First-principles data

When Br6Cs2PbSn (Fm-3m) (+0.8% axial strain in the [001] direction) is calculated with HSE06@PBE, the calculated direct band gap is 1.487 eV.